Crystal  Symmetry  Theory  Result
MgCa2S3  Immm  r2SCAN  first-order pressure coefficient of the electronic gap -35.0 meV/GPa; computed volumetric deformation potential of the energy gap 2.30 eV; computed slope of the minimum direct gap vs. ln(V/V0) 1.17 eV; bulk modulus −V(∂P/∂V) 65.7 GPa
Pt5Cu  C2/m  r2SCAN  CIELAB lightness 89; a* 1; b* value 4; chroma (C*ab) 4
Ti2ZnMgO6  R3  r2SCAN  minimum titanium–oxygen bond distance d_min 1.86 Å; minimum zinc–oxygen bond distance d_min 2.02 Å; minimum magnesium–oxygen bond distance d_min 2.05 Å
CsCdPdF6  Imma  r2SCAN shifted to the HSE06 gap  zero-frequency electronic refractive index 1.81; ε_inf 3.28; 589 nm refractive index 2.03; long-wavelength refractive-index anisotropy 0.541; birefringence (λ = 589 nm) 0.987; lowest photon energy with direct absorption coefficient α_dir ≥ 1 μm⁻¹ 2.61 eV
In2ZnCu5  P4/mmm  r2SCAN  ρλ figure of merit along the worst transport axis 9.78 ×10⁻¹⁶ Ω m²
IrRh2Ca8  Cm  r2SCAN  plasma frequency ωp 2.49 eV; RMS Fermi velocity 3.83 ×10⁵ m/s; ρλ 32.0 ×10⁻¹⁶ Ω m²; lowest Drude plasma frequency 2.13 eV; ħω_p (max) 3.06 eV; figure of merit ρλ along the optimal transport axis 22.8 ×10⁻¹⁶ Ω m²
Co2GdSiC  Cmcm  r2SCAN  magnetic moment per atom 0.0 μB per atom
PtIrV6  Pm-3  r2SCAN  electronic density of states at the Fermi level N(EF) 0.99 per eV per atom
AlAg2AsS4  P1  r2SCAN  B0 27 GPa
RhMn3  Immm  r2SCAN  Mn 3d partial density of states at the Fermi level per eV per Mn atom 0.45; Rh 4d partial density of states at the Fermi level per eV per Rh atom 0.27
Zn2Cu3Pd3  Pmmm  r2SCAN  formation energy from the elements -0.3 eV atom⁻¹
CdMgSrCl6  P-31c  r2SCAN+rVV10  electron DOS effective mass 0.52 m₀; conduction band effective density of states Nc at 300 K 9.5e+18 per cm³; splitting between the lowest and second-lowest conduction bands 0.40 eV; valence-band hole effective mass 7.0 m₀; m*_DOS,h 19 m₀; effective density of states in the valence band at 300 K 2e+21 per cm³